formula & symmetry & system & functional & result \\
\hline
orthorhombic tungsten phosphide & - & (011) facet & r²SCAN & specific surface energy 1.72 J/m2 \\
AlGeSi2Te & R-3m & - & r²SCAN+rVV10, without spin-orbit coupling, at 300 K & m*_DOS,e 1.79 m_e; valence-band DOS effective mass 0.80 m_e \\
KBaBi & P63/mmc & (0001) facet & r²SCAN+rVV10 & IP 2.86 eV \\
L21 Ru2ZrSn & - & - & r²SCAN & modulus of rigidity (G) 115 GPa; Young's modulus (Y) 291 GPa \\
NaCu3O2 & Ibam & temperature: 900, bands: hse06, carriers: electrons, doping: 19 & perturbation theory (r²SCAN+U) & high-frequency dielectric constant ε∞ used in the AMSET calculation 5.6 \\
SiTeS & P21/c & - & r²SCAN & formation enthalpy -0.41 eV atom⁻¹ \\
Ba3CaMg5Bi6 & Cm & - & r²SCAN & ρ_calc 5.79 g/cm^3; formation energy ΔEcp relative to the most competing phases 65 meV per atom; cohesive energy 2.83 eV atom⁻¹ \\
Al2AsS4 & P4/nnc & - & r²SCAN & average volume per atom 22.4 Å^3/atom \\
Cu2GaO4 & R-3m & - & r²SCAN & maximum magnetic moment on an individual atom 0.70 μB; μ_0M_s 0.00 T; spin polarization ratio at the Fermi energy (absolute value) 0.00 %; energy change from FM to the most stable non-FM ordering -14 meV per magnetic atom \\
ordered CdAs0.5P0.5 & P212121 & - & r²SCAN & formation enthalpy -0.14 eV atom⁻¹ \\
HfTi3N5 & Cmcm & double counting: following, bands: r2scan, kelvin: 600, wavelength: 5000 & r²SCAN+DMFT at 600 K with no U on the anions & band gap in the paramagnetic state (DMFT optics) 0.0 eV; R(5000 nm) from DMFT 84 %; solar-weighted absorptance of a smooth, flat surface from dynamical mean-field theory 67 %; DMFT luminous transmittance of a 10 nm thick metallic film 63 % \\
MgZn7Pd2O10 & Pmm2 & - & DD-r²SCANH with spin-orbit coupling & difference between the lowest direct and fundamental band gaps (E_dir − Eg) in DD-r2SCANH 0.63 eV \\